Simulation summary

monoclinic HfO2, O vacancy defect adjacent to In substituting for Hf, O site type: 3 × Hf at mean 2.08 Å, spin polarization 1 μB at q = +2 and 0 μB at q = +1
functional: HSE
remark: the host also self-traps holes; from an extrapolated curve; such barriers missed their lab check, and real ones can be far lower
classical hole capture barrier at charge +1 from the configuration coordinate diagram: 0.19 eV
Eb (Marcus), hole capture, q = +1: 0.21 eV